DFT results

Ti4InCN2 [P-6m2] | MACE-MPA-0 (machine-learned potential) (remark: without LO-TO splitting) | top optical phonon: 550 cm⁻¹
C23H11F5O2S2 [P-1], at 1.5 GPa | rVV10 (remark: without LO-TO splitting) | top optical phonon: 3199 cm⁻¹
Cr5Au3 [P4/mmm] | r2SCAN (remark: doubtful: it relaxed to a cell whose proportions differ from the given one's by over 8%; without LO-TO splitting) | top optical phonon: 204 cm⁻¹
CuHg2ScSe4 [Cm] | PET-OMAD-S (machine-learned potential) (remark: without LO-TO splitting) | top optical phonon: 282 cm⁻¹
Ni3Se [Cmcm] | MACE-MPA-0 (machine-learned potential) (remark: without LO-TO splitting) | top optical phonon: 298 cm⁻¹
Mo4Cu3 [Fmmm] | MACE-MPA-0 (machine-learned potential) (remark: without LO-TO splitting) | top optical phonon: 210 cm⁻¹
Sn2Hg2SeTe3 [C2/m] | PET-MAD-S 1.6 (machine-learned potential) (remark: without LO-TO splitting) | top optical phonon: 122 cm⁻¹
Pd5Sn2 [P4/mmm] | PBEsol (remark: without LO-TO splitting) | top optical phonon: 220 cm⁻¹